Calculated properties

Task: estimate the HSE12 result for the (100) surface of Ba2HgAsBi [Cmc21] (7.2 Å film).
Answer: calculated band gap 1.3 eV

Q: What does hybrid DFT (HSE06) give for a (1 0 0) slab of Nb8Au [I4/mmm] (d_slab = 4.8 Å)?
A: The calculated band gap is 0.0 eV.

Task: estimate the DFT (r2SCAN) result for Ba3HfZr2P6 [C2/m].
Answer: bulk modulus 76 GPa

Q: What does PET-MAD-S 1.6 (machine-learned potential) give for HfCu2Si2 [I4/mmm]?
A: The shear modulus (Hill average) is 63.43 GPa, the Young's modulus (Hill average) is 167.1 GPa, the elastic constant C11 is 233.5 GPa, the elastic constant C12 is 119.7 GPa, the elastic constant C13 is 102.0 GPa and the elastic constant C33 is 254.8 GPa.

Task: estimate the MACE-MPA-0 (machine-learned potential) result for a B atom occupying a C lattice site in Nb3Mo3CN5 [P3m1] (on 1 of 4 sublattice sites).
Answer: substitution energy -0.5 eV

Task: estimate the BLYP result for a neutral Au vacancy in Zr3Pt2AuAl3 [P31m] (54-atom supercell, referenced to the pure elements) (remark: doubtful: it includes the strain energy of another functional's geometry).
Answer: formation energy 1.8 eV

Q: What does DFT-PBEsol give for a thin (001)-oriented layer of CrAl12 (about 8 Å thick, with silicon in place of the outermost aluminum)?
A: The work function is 4.4 eV.

Task: estimate the mBEEF result for a Bi atom occupying a Ge lattice site (next to 1 Ge, 2 Ir and 1 Rh) in Ca2IrRhGe4 [Amm2] (on 1 of 16 sublattice sites).
Answer: density of states within about 0.4 eV of the Fermi level 0.412 states/eV per atom

Q: What does DFT (r2SCAN) give for a neutral Se vacancy (next to 3 Bi) in Ba2Bi2Se5 [P-3m1] (36-atom supercell, referenced to the pure elements) (remark: doubtful: it includes the strain energy of another functional's geometry)?
A: The formation energy is 2.0 eV.

Q: What does SevenNet-l3i5 (machine-learned potential) give for ScAsO4 [Cmcm]?
A: The elastic Debye temperature is 479.8 K.

Q: What does MGGAC give for CrZn7Ir [Imm2]?
A: The net magnetic moment is 0.4 μB/atom.

Task: estimate the mBEEF result for Ni substituting for Fe (site 2 of 3) in Fe2Co3Ge [P-3m1] (1 in 12) (remark: doubtful: it includes the strain energy of another functional's geometry).
Answer: substitution energy 0.6 eV

Q: What does r2SCAN+rVV10 give for a Zr atom occupying a Ti lattice site (13-fold site) in Ti4MnAu3 [P4/mmm] (x_Zr = 25%)?
A: The density of states within about 0.4 eV of the Fermi level is 0.759 states/eV per atom, the spin polarisation near the Fermi level is 10.31 %, the net spin moment of the cell is 1.953 μB and the largest spin moment on one atom is 0.860 μB.

Task: estimate the CAM-B3LYP result for a neutral O vacancy (site 1 of 3) in La2WO6 [P21/c] (36-atom cell) (remark: doubtful).
Answer: calculated widest gap near the Fermi level 4.510 eV

Task: estimate the DFT-PBEsol result for a Cd atom occupying a Cu lattice site in GdCuO3 [R-3c] (on 1 of 8 sublattice sites).
Answer: density of states within about 0.4 eV of the Fermi level 0.278 states/eV per atom, spin polarisation near the Fermi level -0.52 %, net spin moment of the cell 55.65 μB and largest spin moment on one atom 6.861 μB

Task: estimate the DFT-PBEsol result for the (110) surface of Ba2SrMg [P4/mmm] (15.3 Å film).
Answer: surface energy 0.4 J/m2

Task: estimate the MACE-MPA-0 (machine-learned potential) result for InScO3 [R3m].
Answer: volume 13 Å³/atom

Task: estimate the MS-PBEl result for Sc3Te2S2 [C2/m] (remark: doubtful: it includes the strain energy of another functional's geometry).
Answer: formation energy -1.6 eV/atom

Q: What does PET-MAD-S 1.6 (machine-learned potential) give for Ba2Na2SeSF2 [Imma]?
A: The formation energy is -2.7 eV/atom.

Q: What does PET-OMat-S (machine-learned potential) give for Pd5Ag [P4/mmm]?
A: The volume is 16 Å³/atom.

Q: What does r2SCAN+D3(BJ)-ATM give for a neutral Y vacancy (next to 16 Ga) in Y2PdGa7 [P4mm] (30-atom supercell)?
A: The density of states within about 0.4 eV of the Fermi level is 0.300 states/eV per atom.

Task: estimate the DFT (r2SCAN) result for Sn3Ge5 [Fmm2].
Answer: density of states within about 0.4 eV of the Fermi level 0.062 states/eV per atom

Q: What does DFT-PBEsol give for a neutral Ge vacancy (site 4 of 4) in Rh3IrGe4 [Pm] (32-atom supercell)?
A: The density of states within about 0.4 eV of the Fermi level is 0.524 states/eV per atom.

Task: estimate the DFT (r2SCAN) result for a (0 1 0) slab of β-RbSiH3 (d_slab = 13.4 Å).
Answer: surface energy 0.2 J/m2